r2SCAN ΔSCF on r2SCAN+rVV10 geometries run on bare monoclinic-phase HfO2 (001) substrate, Si atom (bonded to 3 Cl and Si) of intact adsorbed Si2Cl6, coverage 0.95 × 10¹⁴ cm⁻² (remark: not checked against measurements; the surface is metastable, as it has a lower form; at best metastable, as a reacted form is lower) finished: chemical shift ΔE_b of the silicon 2p3/2 binding energy relative to silicon bonded to 3 chlorine atoms and to silicon in Si2Cl6 vapour = -1.73 eV, initial-state contribution to the Si 2p3/2 core-level shift relative to Si bonded to 3 Cl and Si in gas-phase Si2Cl6 = -0.58 eV, ΔBE_final-state(Si 2p3/2) vs. Si bonded to 3 Cl and Si in Si2Cl6(g) = -1.15 eV